Simulation summary

compound	functional	remark	formation energy (against CH4(g), NH3(g) and H2(g)) [eV]
CH2NH2/Ru(10-11)	optB88-vdW//rev-vdW-DF2	the same calculation in rev-vdW-DF2 missed its lab check	-0.03